First-principles data

GaInB₂N₄ (space group P4̄2m, no. 111) by DFT (PBE) -> lowest optical phonon at the zone centre (negative if imaginary) 174.8 cm⁻¹, mean electronic relative permittivity 6.481